With r²SCAN, we obtain for Ag3 Nb4 O12 in Im-3, no. 204 (remark: the magnetic order is undecided) a net magnetic moment of 0.05 μB per atom.
Calculations on Ag3 Eu1 Ir3 Mg1 O32 S8 in C2/m, no. 12 with HSE yield a computed least direct gap of 1.81 eV.
With PET-MAD, on structures that it relaxed and DFT didn't, we obtain for the (001) surface of MgNiPt4Zn4 in P-1 (remark: on the PtZn side of (001), next to Pt) a barrier to splitting adsorbed H2 by a learned potential, which relaxed the structures of 0.00 eV, a transition-state energy for splitting H2 by a learned potential, which relaxed the structures of -0.08 eV and an energy of H2's fragments side by side by a learned potential, which relaxed the structures of -0.72 eV.
With r2SCAN+rVV10, we obtain for Ga31 Mo1 Sb16 Se1 Sn7 Te8 in Cm, no. 8 a largest atomic moment of 2.59 μB, a magnetisation of 0.00 T, a size of the spin polarisation at Fermi level of 0.00 % and a lead of parallel spins over the best other order of -13 meV per magnetic atom.